DFT results

1. pyrochlore Y2Ti2O7 in Fd-3m, gap: HSE06, wavelength: 589, thickness: 500: r²SCAN with independent particles and HSE06's gap, where absorption reaches 1 per μm photon energy at which absorption reaches 1 per μm 4.57 eV
2. Cs3Mo2Br9 in P6_3/mmc: r²SCAN+U+rVV10 with independent particles and r²SCAN+U+rVV10's gap, where absorption reaches 1 per μm photon energy at which absorption reaches 1 per μm 3.31 eV